First-principles data

[PBEsol] rhombohedral InAlO3 in R3m, (11-20) face, 8.1 Å film: calculated smallest direct gap = 1.607 eV
[LDA] orthorhombic Ta5NbC6 in Pmmm (remark: doubtful: it includes the strain energy of another functional's geometry): energy of formation = -0.70 eV per atom
[PBEsol] tantalum carbide (TaC), (110) thin film, about 8 Å thick, with Zr for the outermost Ta: work function = 3.21 eV
[HSE06] O3-NaCoO2 in R-3m: calculated widest gap near the Fermi level = 4.048 eV, calculated gap between filled and empty levels = 4.048 eV
[r2SCAN] rhombohedral InGaMgO4 in R3m, (11-20) face, 8.4 Å film: ionization potential = 6.24 eV
[PBE+D3(BJ)] hexagonal MoVS4 in P-6m2, antimony substituting for sulfur (next to 3 Mo), 1 in 16: substitution energy = 2.21 eV
[rev-vdW-DF2] α-lead(II) oxide, neutral vacant lead site, 32-atom cell: mean outward shift of the defect site's first shell of neighbours = 0.213 Å, largest shift of a host atom = 0.213 Å
[WC] orthorhombic Al3P2As in Imm2, (010) face, 17.8 Å film: electron affinity = 4.55 eV
[PBEsol] LuOs2Si2 in I4/mmm, (100) surface, 6.2 Å film: mean distance to the nearest neighbour = 2.493 Å, distance between the film's outermost nuclei = 4.266 Å, shortest distance between two atoms = 2.316 Å
[PBEsol] hexagonal Mn3Sn in P63/mmc, (0001) face, 4.2 Å film: surface energy = 1.85 J/m²
[HSE06+D4] In2CS in P3m1, (11-20) surface, 7.6 Å film: calculated band gap = 1.19 eV
[PBE] triclinic Pb7S5Te2 in P-1, neutral lead-on-sulfur antisite (site 3 of 3), 28-atom cell (remark: doubtful): net spin moment of the cell = 0.415 μB, largest spin moment on one atom = 0.212 μB
[optB86b-vdW] InGa3N4 in Cm, (010) surface, 6.5 Å film (remark: doubtful: it includes the strain energy of another functional's geometry): surface energy = 1.74 J/m²
[PBEsol] monoclinic Ni3Sn2Sb2 in C2/m: lowest optical phonon at the zone centre (negative if imaginary) = 94.13 cm⁻¹
[PBE] rhombohedral GaBSb2 in R3m: density of states within about 0.2 eV of the Fermi level = 0.058 states/eV per atom
[PBE] cubic Ca3MgSi2 in Pn-3m: highest zone-centre vibration of the computed cell = 255.9 cm⁻¹, energy of mixing from Mg2Si and Ca2Si in the Fm-3m structure = 41.37 meV/atom